Calculated properties

Q: What does DFT-r2SCAN give for ZrAu6Ga in C2/m?
A: The average atomic basin volume of zirconium from Bader analysis is 12.8 Å³, the average atomic basin volume of gold from Bader analysis is 19.3 Å³ and the average atomic basin volume of gallium from Bader analysis is 13.2 Å³.

Task: estimate the DFT-r2SCAN result for L12 Pd₃Y in Pm-3m, cubic.
Answer: elastic stiffness constant C11 195 GPa, elastic stiffness constant C12 109 GPa and elastic stiffness constant C44 71.3 GPa

Task: estimate the r2SCAN+rVV10 result for Sr₄Sb₃ in I-43d, cubic.
Answer: nearest-neighbour bond length d(Sr–Sb) 3.33 angstrom

Q: What does DFT-r2SCAN give for Mo₂W₄V in P-1, triclinic?
A: The unscreened Drude plasma energy is 6.80 eV, the lowest principal unscreened plasma frequency is 6.59 eV, the lowest bulk plasmon energy is 10.76 eV, the plasmonic FOM (−Re ε/Im ε) at 633 nm is 0.03, the solar absorptance of an opaque sample is 37 % and the visible light transmittance of a 10 nm film is 18 %.